{"formula": "Pt4SSe4Te3", "sg": "Cm", "xc": "r2SCAN+D3(BJ)", "minimum first-shell distance around Pt [Å]": 2.450, "longest Pt–neighbour distance in the first coordination sphere [Å]": 2.678}
{"formula": "SnSiO4", "sg": "P2", "case": "biaxial ε_∥ = -1%, (001) plane", "xc": "GGA-PBEsol", "ΔE vs. the undeformed cell [meV per atom]": 0.719, "average of the two in-plane principal stresses (tension taken as positive) [GPa]": -0.469}
{"formula": "CaMgO2", "sg": "Fd-3m", "xc": "GGA-PBE", "formation energy from the elements [eV per atom]": -2.76}
{"formula": "LaScAl2O6", "sg": "Imm2", "case": "+0.5% [001] uniaxial strain", "xc": "PET-OMat-S (machine-learned potential)", "ΔE vs. the undeformed cell [meV per atom]": 0.258, "stress along the uniaxial loading direction (positive for tension) [GPa]": 1.561}